## Sn2SSe, sheet
PBE0@PBE results
conduction band minimum below the vacuum level: 2.8 eV

## GaInTe$_2$ (I222, no. 23), +1.2% equibiaxial strain in (001)
DFT (PBEsol) results
maximum first-shell bond length around indium: 3.500 Å
relative change in the (001) interplanar spacing: -0.906 %

## ZnAlPS (R3m)
DFT (PBEsol) results
ρ$_{calc}$: 3.253 g cm⁻³
average nearest-neighbor distance ⟨d$_{NN}$⟩: 2.315 Å
unit-cell edge length a: 3.834 Å
unit-cell parameter c: 18.69 Å
⟨d⟩ from the Al site to its 4 NNs: 2.332 Å

## CSi$_7$ (P3m1, no. 156), at 3 GPa
GFN1-xTB (tight binding) results
density of states within about 0.2 eV of the Fermi energy: 0.050 states/eV per atom

## W$_5$TiN$_6$ (P$\bar{3}$1m, no. 162)
rev-vdW-DF2 results
calculated band gap: 0.0 eV

## NiAs-type MoN (P63/mmc)
DFT (PBEsol) results
unit-cell edge length a: 2.829 Å
unit-cell parameter c: 5.651 Å
ρ$_{calc}$: 9.322 g cm⁻³
average nearest-neighbor distance ⟨d$_{NN}$⟩: 2.160 Å
experimental value: MoN (hexagonal): density 9.18 g/cm³ (theoretical (full) density)

## 4H-SnSe$_2$
PBE+D3(BJ) results
calculated direct band gap: 0.519 eV
experimental value: SnSe2 (CdI2 type (C6), P-3m1): smallest direct gap 1.62 eV (direct transition, optical absorption)

## PdIn (Pm-3m)
DFT (PBEsol) results
ρ$_{calc}$: 10.72 g cm⁻³
average nearest-neighbor distance ⟨d$_{NN}$⟩: 2.813 Å
unit-cell edge length a: 3.248 Å
⟨d⟩ from the In site to its 8 NNs: 2.813 Å
experimental value: a = 3.249 Å (B2)

## AgNb (P6$_3$/mmc, no. 194), using the NbCu cell parameters
DFT-LDA results
Fermi-surface average of v$_F$: 3.001 10⁵ m/s

## Ta$_3$LaO$_9$ (C2/m, no. 12), -1% uniaxial strain parallel to [010]
DFT (PBEsol) results
unit-cell edge length a: 16.72 Å
b-axis lattice constant: 5.486 Å
unit-cell parameter c: 9.704 Å
ρ$_{calc}$: 7.536 g cm⁻³
average nearest-neighbor distance ⟨d$_{NN}$⟩: 1.998 Å
min. O–1NN distance: 1.891 Å

## TiOSe (F$\bar{4}$3m, no. 216)
HSE03 results
calculated band gap: 0.8 eV

## Si5Ge4Sn (R3m), at 2 GPa
DFT (r2SCAN) results
density of states within about 0.2 eV of the Fermi energy: 0.075 states/eV per atom